Calculated properties

* Ba5Bi2O2 (P4/mmm), neutral O-site vacancy, 36 atoms/cell: DD-r2SCANH (remark: doubtful) total spin magnetic moment of the cell 0.000 μB
* Mo2NbW (Immm), (100) face, 6.3 Å thin film: r2SCAN+SOC density of states N(E) averaged over approximately EF ± 0.2 eV 0.930 states/eV per atom